First-principles data

Task: estimate the CCSD(T)//ωB97X-D3(BJ) result for the gas-phase DEA reaction YH$_2$(NH$_2$) + e⁻ → YH(NH$_2$)⁻ + H (remark: not checked against measurements).
Answer: E$_{th}$ (thermochemical, 0 K) 2.10 eV